Computed values

Within DFT-r2SCAN, Sr3Ag4In4 in Immm is found to have a resistivity–mean free path product along the worst axis of 26.1 ×10⁻¹⁶ Ω m².

Within DFT-r2SCAN, Nb4Fe2In5 in P2/m is found to have a resistivity–mean free path product along the worst axis of 56.7 ×10⁻¹⁶ Ω m².

La6Co3Ag in P21/m was studied in DFT-r2SCAN, where its resistivity–mean free path product along the worst axis equals 62.4 ×10⁻¹⁶ Ω m².

CuGa2Te4 in P-42m was studied in r²SCAN+rVV10, where its resistivity–mean free path product along the worst axis equals 38.1 ×10⁻¹⁶ Ω m².